formula & case & functional & net spin on the atom (in its Voronoi cell) [electrons] \\
\hline
silicon & point defect Os$_\text{i}$, charge -1, spin 1/2, about D2d symmetry, nucleus: Si with 4 Si at 2.30 to 2.35 Å, 4.77 Å from the atom with the most spin, mean of 4 alike & PBEsol on HSE06 geometries & 0.006 \\